Within LAK on r2SCAN geometries, an O atom (bonded to 3 In and 1 Ga; 2.59 Å from the defect) at an O vacancy (charge +2; the missing O was bonded to 1 In and 2 Ga; nearest metals Ga at 2.1 Å, In at 2.2 Å, Ga at 2.6 Å, Ga at 2.8 Å and In at 3.6 Å) in indium gallium oxide (amorphous, 2 In per 1 Ga) (remark: such values missed their lab check; a learned potential made the glass; includes a lasting rearrangement of the glass) is found to have a ¹⁷O quadrupole coupling constant (C_Q) of 3.34 MHz.
Within LAK on r2SCAN geometries, an O atom (bonded to 3 In and 1 Zn; 2.79 Å from the defect) at an O vacancy holding one H (charge +1; as H on metal; the missing O was bonded to 4 In; nearest metals In at 2.0 Å, In at 2.5 Å, In at 2.6 Å, In at 3.4 Å and In at 4.2 Å) in amorphous mixed oxide of indium, gallium and zinc in the atomic proportions 10:1:1 (remark: such values missed their lab check; a learned potential made the glass) is found to have a ¹⁷O quadrupole coupling constant (C_Q) of 2.54 MHz.
Within r2SCAN, an O atom (bonded to 2 Ga and 1 Zn; 2.49 Å from the defect) at an O vacancy holding one H (charge -1; as H on metal; the missing O was bonded to 2 Ga and 1 Zn; nearest metals Zn at 1.7 Å, Ga at 1.9 Å, Zn at 2.5 Å, Zn at 3.0 Å and Ga at 3.1 Å) in gallium zinc oxide (amorphous, 1 Ga per 1 Zn) (remark: such values missed their lab check; a learned potential made the glass; metals trap two of the electrons; includes a lasting rearrangement of the glass) is found to have a ¹⁷O quadrupole coupling constant (C_Q) of 4.52 MHz and an EFG asymmetry parameter η of 0.61.
An O atom (bonded to 4 In at 2.10 to 2.40 Å) in amorphous mixed oxide of indium, gallium and zinc in the atomic proportions 3:1:1 (defect-free, melt-quenched sample 6) was studied in LAK on r2SCAN geometries (remark: such values missed their lab check; a learned potential made the glass), where its ¹⁷O quadrupole coupling constant (C_Q) equals 1.79 MHz.
Within LAK on r2SCAN geometries, an O atom (bonded to 1 In and 2 Ga; 3.00 Å from the defect) at an O vacancy holding one H (charge +1; as H on metal; the missing O was bonded to 1 In, 1 Ga and 1 Zn; nearest metals In at 1.7 Å, Zn at 2.1 Å, Ga at 2.4 Å, In at 3.2 Å and In at 3.4 Å) in amorphous mixed oxide of indium, gallium and zinc in the atomic proportions 2:3:1 (remark: such values missed their lab check; a learned potential made the glass; includes a lasting rearrangement of the glass) is found to have a ¹⁷O quadrupole coupling constant (C_Q) of 5.05 MHz.
Within r2SCAN with semicore states, an O atom (bonded to 1 In, 1 Ga and 1 Zn at 1.85 to 2.21 Å) in amorphous mixed oxide of indium, gallium and zinc in the atomic proportions 1:2:1 (defect-free, melt-quenched sample 7) (remark: such values missed their lab check; a learned potential made the glass) is found to have a ¹⁷O quadrupole coupling constant (C_Q) of 5.18 MHz.
Within LAK on r2SCAN geometries, an O atom (bonded to 2 In and 2 Zn; 3.30 Å from the defect) at an O vacancy (charge +2; the missing O was bonded to 2 In and 2 Zn; nearest metals In at 2.4 Å, In at 2.7 Å, Zn at 2.7 Å, Zn at 2.7 Å and Zn at 2.7 Å) in indium zinc oxide (amorphous, 1 In per 1 Zn) (remark: such values missed their lab check; a learned potential made the glass) is found to have a ¹⁷O quadrupole coupling constant (C_Q) of -1.60 MHz.
An O atom (bonded to 1 In, 1 Ga and 1 Zn; 3.08 Å from the defect) at interstitial H (charge -1; as a hydroxyl; nearest metals Zn at 2.4 Å, Zn at 2.4 Å, Zn at 2.4 Å, Ga at 2.6 Å and In at 2.7 Å) in amorphous mixed oxide of indium, gallium and zinc in the atomic proportions 1:3:2 was studied in HSE06 on r2SCAN geometries (remark: such values missed their lab check; a learned potential made the glass; metals trap two of the electrons, and in HSE06 such forms are almost never as stable as charge +1; includes a lasting rearrangement of the glass), where its ¹⁷O quadrupole coupling constant (C_Q) equals 4.65 MHz.
Within LAK on r2SCAN geometries, an O atom (bonded to 1 In and 3 Zn; 2.82 Å from the defect) at two interstitial H from a split H2 (charge 0; as one H on metal and a hydroxyl; the metals nearest to either H are Zn at 1.7 Å, Zn at 1.8 Å, In at 2.7 Å, Zn at 2.7 Å and Zn at 2.7 Å) in amorphous mixed oxide of indium, gallium and zinc in the atomic proportions 5:1:6 (remark: such values missed their lab check; a learned potential made the glass) is found to have a ¹⁷O quadrupole coupling constant (C_Q) of -2.15 MHz.
Within r2SCAN with semicore states, an O atom (bonded to 1 Ga and 2 Zn at 1.82 to 1.89 Å) (the lower in coupling of 2 such) in amorphous mixed oxide of indium, gallium and zinc in the atomic proportions 1:1:2 (defect-free, melt-quenched sample 7) (remark: such values missed their lab check; a learned potential made the glass) is found to have a ¹⁷O quadrupole coupling constant (C_Q) of 3.88 MHz.
An O atom (bonded to 3 Ga; 2.62 Å from the defect) at an O vacancy holding two H (charge 0; as two H on metals; the missing O was bonded to 2 In and 1 Ga; nearest metals Ga at 2.0 Å, In at 2.0 Å, In at 2.2 Å, Ga at 3.2 Å and Ga at 3.4 Å) in amorphous mixed oxide of indium, gallium and zinc in the atomic proportions 3:2:1 was studied in r2SCAN (remark: such values missed their lab check; a learned potential made the glass), where its ¹⁷O quadrupole coupling constant (C_Q) equals 4.37 MHz and its EFG asymmetry parameter η equals 0.40.
Within LAK on r2SCAN geometries, an O atom (bonded to 4 Ga at 1.91 to 2.07 Å) in amorphous In-Ga oxide (In:Ga = 1:5) (defect-free, quenched sample 7) (remark: such values missed their lab check; a learned potential made the glass) is found to have a ¹⁷O quadrupole coupling constant (C_Q) of 2.87 MHz.
Within HSE06 on r2SCAN geometries, an O atom (bonded to 3 In and 1 Zn; 3.48 Å from the defect) at interstitial H (charge -1; as a hydroxyl; nearest metals Zn at 2.4 Å, Zn at 2.6 Å, In at 2.7 Å, In at 2.8 Å and In at 2.8 Å) in indium zinc oxide (amorphous, 2 In per 1 Zn) (remark: such values missed their lab check; a learned potential made the glass; it may ionize in a larger cell; metals trap two of the electrons, and in HSE06 such forms are almost never as stable as charge +1) is found to have a ¹⁷O quadrupole coupling constant (C_Q) of -1.51 MHz.
An O atom (bonded to 2 In and 2 Ga; 3.32 Å from the defect) at interstitial H (charge -1; as a hydroxyl; nearest metals Ga at 2.5 Å, Ga at 2.6 Å, In at 2.9 Å, In at 3.1 Å and Ga at 3.3 Å) in indium gallium oxide (amorphous, 1 In per 2 Ga) was studied in LAK on r2SCAN geometries (remark: such values missed their lab check; a learned potential made the glass; it may ionize in a larger cell; metals trap two of the electrons, and in HSE06 such forms are almost never as stable as charge +1), where its ¹⁷O quadrupole coupling constant (C_Q) equals -2.13 MHz.
An O atom (bonded to 2 Ga and 2 Zn; 3.18 Å from the defect) at an O vacancy (charge +2; the missing O was bonded to 1 Ga and 2 Zn; nearest metals Zn at 1.8 Å, Zn at 1.8 Å, Ga at 2.9 Å, Zn at 3.1 Å and Zn at 3.5 Å) in amorphous Ga-Zn oxide (Ga:Zn = 1:5) was studied in r2SCAN (remark: such values missed their lab check; a learned potential made the glass), where its ¹⁷O quadrupole coupling constant (C_Q) equals 1.11 MHz and its EFG asymmetry parameter η equals 0.74.
An O atom (bonded to 4 In; 2.70 Å from the defect) at interstitial H (charge +1; as a hydroxyl; nearest metals Ga at 2.3 Å, In at 2.7 Å, In at 2.7 Å, In at 2.9 Å and In at 2.9 Å) in amorphous mixed oxide of indium, gallium and zinc in the atomic proportions 3:1:2 was studied in r2SCAN (remark: such values missed their lab check; a learned potential made the glass; includes a lasting rearrangement of the glass), where its ¹⁷O quadrupole coupling constant (C_Q) equals 4.44 MHz and its EFG asymmetry parameter η equals 0.41.
Within HSE06 on r2SCAN geometries, an O atom (bonded to 4 Zn; 3.68 Å from the defect) at interstitial H (charge +1; as a hydroxyl; nearest metals Zn at 2.4 Å, In at 2.5 Å, Zn at 2.5 Å, In at 2.6 Å and Zn at 3.0 Å) in indium zinc oxide (amorphous, 1 In per 3 Zn) (remark: such values missed their lab check; a learned potential made the glass; the sign means little, as η is near 1) is found to have a ¹⁷O quadrupole coupling constant (C_Q) of -1.18 MHz.
Within r2SCAN, an O atom (bonded to 3 In and 1 Zn; 3.36 Å from the defect) at an O vacancy (charge 0; the missing O was bonded to 2 In and 2 Zn; nearest metals In at 1.3 Å, Zn at 2.1 Å, In at 2.4 Å, Zn at 3.1 Å and Zn at 3.1 Å) in amorphous In-Ga-Zn oxide (In:Ga:Zn = 2:1:3) (remark: such values missed their lab check; a learned potential made the glass) is found to have a ¹⁷O quadrupole coupling constant (C_Q) of 2.33 MHz and an EFG asymmetry parameter η of 0.82.
Within r2SCAN with semicore states, an O atom (bonded to 2 Ga and 1 Zn at 1.83 to 2.01 Å) in amorphous Ga-Zn oxide (Ga:Zn = 5:1) (defect-free, quenched sample 7) (remark: such values missed their lab check; a learned potential made the glass) is found to have a ¹⁷O quadrupole coupling constant (C_Q) of 6.37 MHz.
Within LAK on r2SCAN geometries, an O atom (bonded to 4 In at 2.14 to 2.33 Å) in indium gallium oxide (amorphous, 3 In per 1 Ga) (defect-free, melt-quenched sample 8) (remark: such values missed their lab check; a learned potential made the glass) is found to have a ¹⁷O quadrupole coupling constant (C_Q) of 1.12 MHz.
Within HSE06 on r2SCAN geometries, an O atom (bonded to 3 Ga and 1 Zn; 2.39 Å from the defect) at an O vacancy holding two H (charge +2; as one H on metal and a hydroxyl; the missing O was bonded to 1 In, 1 Ga and 2 Zn; nearest metals Zn at 1.9 Å, Zn at 2.0 Å, Ga at 2.2 Å, In at 2.4 Å and Ga at 3.5 Å) in amorphous mixed oxide of indium, gallium and zinc in the atomic proportions 1:4:1 (remark: such values missed their lab check; a learned potential made the glass; the structure isn't a minimum in HSE06) is found to have a ¹⁷O quadrupole coupling constant (C_Q) of -1.47 MHz.
An O atom (bonded to 1 In and 3 Zn; 3.14 Å from the defect) at an O vacancy (charge 0; the missing O was bonded to 1 In and 3 Zn; nearest metals Zn at 1.7 Å, In at 1.8 Å, Zn at 2.1 Å, Zn at 2.2 Å and Zn at 3.2 Å) in amorphous In-Zn oxide (In:Zn = 1:5) was studied in HSE06 on r2SCAN geometries (remark: such values missed their lab check; a learned potential made the glass; includes a lasting rearrangement of the glass), where its ¹⁷O quadrupole coupling constant (C_Q) equals 3.50 MHz.
An O atom (bonded to 4 In; 3.84 Å from the defect) at interstitial H (charge -1; as H on metal; nearest metals In at 1.8 Å, In at 2.0 Å, In at 2.9 Å, In at 3.1 Å and In at 3.1 Å) in a-In2O3 was studied in r2SCAN (remark: such values missed their lab check; a learned potential made the glass; usually not the lowest form at this charge; includes a lasting rearrangement of the glass), where its ¹⁷O quadrupole coupling constant (C_Q) equals 1.23 MHz and its EFG asymmetry parameter η equals 0.57.
An O atom (bonded to 4 In; 3.14 Å from the defect) at interstitial H (charge +1; as a hydroxyl; nearest metals Zn at 2.4 Å, In at 2.6 Å, Zn at 2.7 Å, In at 2.7 Å and In at 2.8 Å) in indium zinc oxide (amorphous, 5 In per 1 Zn) was studied in LAK on r2SCAN geometries (remark: such values missed their lab check; a learned potential made the glass), where its ¹⁷O quadrupole coupling constant (C_Q) equals 3.18 MHz.